Computed values

ZrNbSb in I4/mmm, No. 139, (100) in-plane biaxial strain of -1% | PET-MAD-S 1.6 (machine-learned potential) | mean atomic volume 21 Å³ per atom
KNaO in Cmce, No. 64 | MACE-MPA-0 (machine-learned potential) | enthalpy of formation -1.1 eV per atom
InSbS3 in C2/m, -0.5% biaxial strain in the (100) plane | v2-sregTM | calculated band gap E_g 1.2 eV
Si5C3 in Amm2, No. 38, at 4 GPa | PBEsol | electronic DOS in a window of about ±0.2 eV centered on the Fermi energy 0.288 states/eV per atom
ZnAlSbTe in R3m, No. 160, -2% [1-100] uniaxial strain | r²SCAN | static dielectric constant κ 11
CuCd2GaSe4 in I-4, No. 82, (110) in-plane biaxial strain of -3.6% | HSE06 | minimum optical phonon frequency ω_min at the Γ point (imaginary modes negative) 46.19 cm⁻¹
RbScC2O6 in R-3 | HSE06 | calculated band gap E_g 5.4 eV
ordered Mg0.4Cd0.6S in R3m, No. 160, (0001) in-plane biaxial strain of +1.5% | AM05 | calculated direct band gap 1.768 eV
2H-YCuO2 in P6_3/mmc, No. 194 | r²SCAN | mean atomic volume 15 Å³ per atom
Ca3Cu2Zn2P4 in P-3m1, No. 164, -1.5% [0001] uniaxial strain | PET-MAD-S 1.6 (machine-learned potential) | minimum optical phonon frequency ω_min at the Γ point (imaginary modes negative) 62.51 cm⁻¹
PdPtSb in F-43m | HSE06 | enthalpy of formation -0.4 eV per atom
ReIr5 in Cmmm, No. 65 | PET-OMAD-S (machine-learned potential) | isotropic shear modulus μ (Hill approximation) 228.0 GPa | E_Hill 565.0 GPa | Poisson's ratio (Hill) 0.239 | longitudinal wave velocity of the polycrystalline aggregate 5.435 km/s | shear sound speed (polycrystalline) 3.183 km/s | θ_D from elastic constants 434.8 K
NaLiBe2P2 in P-3m1 | LDA | calculated band gap E_g 1.4 eV
YScAl4 in F-43m, No. 216 | PET-OMat-S (machine-learned potential) | minimum optical phonon frequency ω_min at the Γ point (imaginary modes negative) 168.2 cm⁻¹
Al3As2Sb in Imm2, No. 44, (010) in-plane biaxial strain of +1.5% | PET-OMat-S (machine-learned potential) | direction-averaged lattice contribution to the thermal conductivity at 300 K 33.57 W m⁻¹ K⁻¹ | directionally averaged lattice thermal conductivity at 300 K without isotope scattering 34.12 W m⁻¹ K⁻¹
BaMg2H6 in P4/mmm, No. 123 | PBEsol | enthalpy of formation -0.4 eV per atom
aluminium tetraoxycarbide in Cmc2_1, No. 36, -2% [010] uniaxial strain | PBEsol | static dielectric constant κ 6
TaNb5AsBi5 in Imm2, No. 44 | PBEsol | electronic DOS in a window of about ±0.4 eV centered on the Fermi energy 0.410 states/eV per atom
MoPt3Al2 in P4/mmm, No. 123 | HSE06 | bulk modulus B_0 239 GPa
NaAlAsH in P6_3mc, No. 186, at 6 GPa | PBEsol+D3(BJ)-ATM | static dielectric constant κ 10
ScNiSn in F-43m | MS2 | calculated band gap E_g 0.0 eV
vacancy-ordered double perovskite rubidium hexachloroplatinate(IV) | HSE06@PBE | calculated band gap E_g 3.2 eV
Zn2GeSiSb3P in P1 | HSE06 | mean atomic volume 26 Å³ per atom
Ra2AuInO4 in P4/mmm, +1.5% biaxial strain in the (110) plane | r²SCAN+D3(BJ) | mean atomic volume 19 Å³ per atom